formula; symmetry; case; functional; remark; result
ZrSiO4; I41/amd; N on O's site; r2SCAN with HSE06 band edges; "an unsure finite-size correction; the carriers may be the host's own; a charge may not be stable; the host's gap may be too narrow; this method missed its lab check"; "(4+/5+) defect level above the top of the valence band 0.40 eV; (4+/5+) defect level below the bottom of the conduction band 6.05 eV"
rhombohedral perovskite LaAlO3; -; Si replacing O; G₀W₀@r2SCAN + r2SCAN relaxation energies; "r2SCAN misplaces the host's 4f levels; a charge may not be stable; the host's gap may be too narrow; not converged with the cell's size; not checked against measurements"; "(2+/3+) defect level above the top of the valence band 3.50 eV; (-/0) defect level above the top of the valence band 4.46 eV"
4H-SiC; P63mc, hexagonal; S replacing C neighboring the C vacancy, hh configuration (hexagonal C site + hexagonal C site), total magnetic moment 1 μB for q = +1 and 0 μB for q = 0; HISS; this method missed its lab check; "(0/+) defect level above the top of the valence band 1.98 eV; (0/+) defect level below the bottom of the conduction band 1.70 eV"
monoclinic ZrO2; P21/c; N on O's site, on the O site with 4 Zr neighbours at a mean 2.21 Å, net spin 1 μB at charge 0 and 0 μB at charge -1, in a metastable form at charge 0; DD-r2SCAN; one charge is never the lowest (negative U); "(-/0) defect level above the top of the valence band 1.88 eV; (-/0) defect level below the bottom of the conduction band 4.13 eV"
GaAlSb2; P-4m2; interstitial C, an ordered alloy; r2SCAN+rVV10 with HSE06 band edges; "a lower state may be missing; spin-orbit coupling matters here, and is left out; a charge may not be stable"; "(-/0) defect level above the top of the valence band 0.90 eV; (-/0) defect level below the bottom of the conduction band 0.19 eV"
rock-salt MgO; -; Tc replacing Mg, total magnetization (μB): 1 for q = 0, 0 for q = -1; HSE06; -; "(-/0) defect level above the top of the valence band 5.22 eV; (-/0) defect level below the bottom of the conduction band 1.32 eV"
alpha-BeO; -; Ta in an interstitial position; HSE06; "a lower state may be missing; not converged with the cell's size; spin-orbit coupling matters here, and is left out; less sure for a partly filled d or f shell; the host's gap may be too narrow; this method missed its lab check"; "(2-/-) defect level above the top of the valence band 7.80 eV; (2-/-) defect level below the bottom of the conduction band 1.77 eV; (3-/2-) defect level above the top of the valence band 8.54 eV; (3-/2-) defect level below the bottom of the conduction band 1.03 eV; (5-/3-) defect level above the top of the valence band 9.09 eV; (5-/3-) defect level below the bottom of the conduction band 0.47 eV"
MgAl2O4 spinel; Fd-3m; Nb on Al's site; r2SCAN with HSE06 band edges; "less sure for a partly filled d or f shell; the host's gap may be too narrow"; "(+/2+) defect level above the top of the valence band 3.44 eV; (+/2+) defect level below the bottom of the conduction band 3.74 eV; (0/+) defect level above the top of the valence band 4.60 eV; (0/+) defect level below the bottom of the conduction band 2.58 eV; (-/0) defect level above the top of the valence band 5.75 eV; (-/0) defect level below the bottom of the conduction band 1.43 eV"
alpha-quartz GeO2; P3121, trigonal; Pd in an interstitial position; r2SCAN with HSE06 band edges; "a lower state may be missing; less sure for a partly filled d or f shell; an unsure finite-size correction; the host's gap may be too narrow"; "(2+/3+) defect level above the top of the valence band 1.07 eV; (2+/3+) defect level below the bottom of the conduction band 4.41 eV; (+/2+) defect level above the top of the valence band 1.74 eV; (+/2+) defect level below the bottom of the conduction band 3.74 eV"
hafnon (HfSiO4); -; Al replacing Si neighboring Al replacing Si, most favourable atomic arrangement for each defect charge; DD-r2SCAN; "the pair may not be bound; not checked against measurements"; "(2-/0) defect level above the top of the valence band 1.83 eV; pressure derivative of the (0/-2) level position above the valence-band maximum 7 meV/GPa; pressure derivative of the (0/-2) level depth below the conduction-band minimum 17 meV/GPa"
hexagonal La2O3; P-3m1; Ga on La's site; r2SCAN with HSE06 band edges; "r2SCAN misplaces the host's 4f levels; the carriers may be the host's own; a charge may not be stable; the host's gap may be too narrow; the carriers probably lie mostly on the host's atoms"; "(0/2+) defect level above the top of the valence band 0.98 eV; (0/2+) defect level below the bottom of the conduction band 4.30 eV"
GaAl7N8; Cm, monoclinic; Cr in an interstitial position, alloy with an ordered atomic arrangement; HSE06; "a lower state may be missing; less sure for a partly filled d or f shell; the host's gap may be too narrow; this method missed its lab check"; "(-/0) defect level above the top of the valence band 4.83 eV; (-/0) defect level below the bottom of the conduction band 0.40 eV"
amorphous SnO2 with one added Ni atom; -; ground-state site in each structural model, averaged over models; PBEsol on r2SCAN geometries; "not checked against measurements; a learned potential made the glass; charge or spin leaves the guest in some cells; this method may prefer other sites"; (2+/3+) defect level above the top of the valence band 0.50 eV
monoclinic As2Se3; P21/c; Nb on As's site, on the 4e site with 3 Se neighbours at a mean 2.43 Å; r2SCAN+rVV10 with HSE06 band edges; "less sure for a partly filled d or f shell; a charge may not be stable"; "(-/0) defect level above the top of the valence band 1.26 eV; (-/0) defect level below the bottom of the conduction band 0.73 eV; (2-/-) defect level above the top of the valence band 1.48 eV; (2-/-) defect level below the bottom of the conduction band 0.51 eV"
HfZrO4; Pc, monoclinic; Sc replacing Hf neighboring the O vacancy, chemically ordered alloy, most stable configuration at every charge state; HSE06; not checked against measurements; "(0/+) defect level above the top of the valence band 4.08 eV; pressure derivative of the (+1/0) level position above the valence-band maximum -6 meV/GPa; pressure derivative of the (+1/0) level depth below the conduction-band minimum 17 meV/GPa"
monoclinic HfO2; P21/c; interstitial W, net spin 0 μB at charge 0 and 1 μB at charge -1; HISS; "the spin is unsure; this method missed its lab check"; "(-/0) defect level above the top of the valence band 5.81 eV; (-/0) defect level below the bottom of the conduction band 0.77 eV"
Si2CN4; Aea2, orthorhombic; Mn in an interstitial position; DD-RSH-CAM; "a lower state may be missing; less sure for a partly filled d or f shell; this method missed its lab check"; "(+/2+) defect level above the top of the valence band 3.95 eV; (+/2+) defect level below the bottom of the conduction band 3.51 eV; (0/+) defect level above the top of the valence band 4.54 eV; (0/+) defect level below the bottom of the conduction band 2.92 eV; (-/0) defect level above the top of the valence band 5.22 eV; (-/0) defect level below the bottom of the conduction band 2.24 eV"
amorphous Si2N2O with one added Sc atom; -; ground-state site in each structural model, averaged over models; HSE06 on r2SCAN geometries; "not checked against measurements; a learned potential made the glass; the guest binds to a flaw of the glass in some cells"; (+/3+) defect level above the top of the valence band 1.20 eV
w-AlN; -; W replacing Al, total magnetization (μB): 1 for q = +2, 2 for q = +1; HSE06; -; "(+/2+) defect level above the top of the valence band 2.27 eV; (+/2+) defect level below the bottom of the conduction band 3.32 eV"
α-AlF3; -; vanadium replacing Al; G₀W₀@r2SCAN + r2SCAN relaxation energies; "less sure for a partly filled d or f shell; an unsure finite-size correction; the carriers may be the host's own; a charge may not be stable; the host's gap may be too narrow; not converged with the cell's size; not checked against measurements"; (+/2+) defect level above the top of the valence band 2.71 eV
interstitial H inside the layer in free-standing monolayer GaSe; -; -; dielectric-dependent range-separated hybrid r2SCAN; "one charge is never the lowest in HSE06 (negative U); such values missed their lab check"; "(0/+) defect level above the top of the valence band 2.30 eV; (0/+) defect level below the bottom of the conduction band 1.44 eV; ε(+1/0) vs. vacuum -4.50 eV; (-/0) defect level above the top of the valence band 1.78 eV; (-/0) defect level below the bottom of the conduction band 1.96 eV; ε(0/-1) vs. vacuum -5.02 eV"
tausonite (SrTiO3); -; Au in an interstitial position; r2SCAN with HSE06 band edges; "a lower state may be missing; spin-orbit coupling matters here, and is left out; less sure for a partly filled d or f shell; the host's gap is unsure"; "(+/3+) defect level above the top of the valence band 2.00 eV; (+/3+) defect level below the bottom of the conduction band 1.33 eV"
Pt adsorbed on free-standing single-layer GaS; -; -; HSE06; "a charge is only barely stable; such values missed their lab check"; "(0/+) defect level above the top of the valence band 0.08 eV; (0/+) defect level below the bottom of the conduction band 3.16 eV; ε(+1/0) vs. vacuum -6.70 eV"
InAl3As4; P-43m, cubic; Li replacing Al, alloy with an ordered atomic arrangement; r2SCAN with HSE06 band edges + a polaron self-interaction correction; "not converged with the cell's size; may be too deep; a charge may not be stable"; "(2-/-) defect level above the top of the valence band 0.75 eV; (2-/-) defect level below the bottom of the conduction band 1.40 eV"